Computed values

Compound, Space group, System, Functional, Remark, Result, measured
(102̄)-oriented WS₃ surface, #11, -, r2SCAN+rVV10, -, surface energy 0.24 J/m², -
D022 Al₃Nb, #139, -, DFT (r2SCAN), -, net magnetic moment 0.00 μB per atom, -
Os₃ErB₂, #191, compare: mixture, RPBE, 4f levels left out, volume in RPBE 13.58 Å³ per atom; formation energy in RPBE -0.328 eV per atom, -
(110)-oriented Pd₆K₂Sb surface, #12, -, DFT (r2SCAN), -, work function 2.69 eV, -
(210)-oriented InRhLu surface, #62, -, RPBE, -, adsorption energy of C by RPBE 3.13 eV, -
(0001)-oriented CdTi₃Mg₃C₂ surface, #160, -, "PET-MAD, on a structure that it relaxed and DFT didn't", -, "adsorption energy of Cl by a learned potential, which relaxed the structure -1.81 eV; adsorption energy of OH by a learned potential, which relaxed the structure -1.73 eV; adsorption energy of Cl less that of OH by a learned potential, which relaxed the structure -0.08 eV", -
(0001)-oriented CuZr₅Sb₃ surface, #193, -, DFT (r2SCAN), -, surface energy 1.48 J/m², -
perovskite TiHgO₃, #167, -, hybrid DFT (HSE06), -, calculated least direct gap 2.82 eV, -
HgCu₂S₂, #12, -, DFT (r2SCAN), -, formation energy -0.19 eV per atom, -
ScRuGe, P-62m, -, DFT (r2SCAN), -, volume 16.1 Å³ per atom, -
alpha-NaAlO2, R-3m, -, DFT (r2SCAN), -, density 3.64 g/cm³; energy above competing phases 25 meV/atom; cohesive energy 5.38 eV/atom, "density = 3.61 g/cm³ (α-NaFeO2 type, high-pressure form, synthesised at 110 kbar and 900 C)"
"MgO: MgO with 2 B and 1 H added, and 3 Mg removed, in charge state −2, structure e79d63", -, -, our DFT code (PBEsol), -, energy from the start 0.52 eV, -
Σ7(213̄0) GB in Zr with two segregated Ni solutes, -, -, DFT (PBE), -, boundary energy -0.598 J/m²; segregation energy -1.61 eV per solute; segregation energy of the least bound solute -1.81 eV, -
Ag on GaP(110), -, -, our DFT code (PBE), -, electron barrier 1.67 eV; log10 of the density of mid-gap states 14.40 per eV and cm²; work of separation 1.24 J/m²; pinning slope S 0.042, "Ag on GaP: Schottky barrier for electrons = 1.2 eV (298 K, chemically prepared surface, photoresponse)"
Pd₄Ba₅As₄, #71, -, DFT (PBEsol), -, formation energy -0.94 eV per atom, -
Pd₂Nd₂Ca, #12, -, DFT (r2SCAN), 4f moments left out, net magnetic moment 0.11 μB per atom, -
B2 RuZr, #221, -, r2SCAN+rVV10, -, net magnetic moment 0.00 μB per atom, -
TiAlLiO₄, #74, -, TASK, -, calculated excess of the least direct gap over the band gap in TASK 0.00 eV, -
Li5O2Cl, Imm2, "ion: Li, by: vacancy, directions: 1", "r2SCAN (on a learned potential's structures, which DFT didn't relax again where its forces were small, with any size correction from that potential's own relaxations)", -, migration barrier for Li by vacancies 0.11 eV, -
cubic (3C) GaN layer with a thickness of 20 µm and a doping density of 2 × 10¹⁵ cm⁻³, -, -, "PBE bands corrected to HSE06 with PBE electron-phonon scattering, in energy-diffusion and device equations", -, breakdown voltage 2200 V, -
(011̄1)-oriented Mg₂BaP₂ surface, #164, -, r2SCAN+rVV10, -, ionization potential 3.79 eV, -
20-µm-thick wurtzite BN drift layer doped at 4×10¹⁵ cm⁻³, -, -, VASP (PBE), -, breakdown voltage 7480 V; peak field at breakdown 4.82 MV/cm; holes' ionisation threshold 7.24 eV, -
Zn₃Rb₂O₄, #72, -, r2SCAN+rVV10, -, formation energy -1.59 eV per atom, -
ThTeCl₂, #11, -, r2SCAN+D4, -, volume 28.1 Å³ per atom, -
brannerite-type V₂MgO₆, -, -, DFT (r2SCAN), -, electron self-trapping energy 0.42 eV; depth of the self-trapped electron's level 1.13 eV; electron hopping barrier 0.11 eV, -
silicon containing 10^19.8 gallium atoms per cm³ and grown at 1100 °C, -, -, VASP (PBEsol with hybrid band edges), -, log10 of the holes per cm³ 19.80; acceptor level 0.0431 eV; log10 of the compensating charge per cm³ 15.61; supersaturation -0.0434 eV, -
recoiling indium atom in −0.5%-strained InAs, -, -, PBEsol with the dimer method, -, barrier against return 0.479 eV, -
TiRb₂Cl₄F₂, #12, -, r2SCAN+rVV10, -, volume 24.5 Å³ per atom, -
YGaI, P-3m1, -, vdW-DF3-opt2, -, density 5.59 g/cm³; energy above competing phases -68 meV/atom; states at Fermi level 0.23 per eV per atom, -
BiCa₂F, #14, Hᵢ, "the study of a defect (r2SCAN+rVV10, against HSE06's band edges, with one trapped carrier's self-interaction removed)", -, "defect's formation energy in mid-gap, under the growth that favours it 0.78 eV", -
βII-ZnLi₂SiO₄, -, -, QSGW with the vertex, -, band gap by QSGW with the vertex 8.31 eV; least direct gap by QSGW with the vertex 8.42 eV, -
(0001)-oriented Pb₅Pd₄ surface, #160, -, r2SCAN+rVV10, -, surface energy 0.69 J/m², -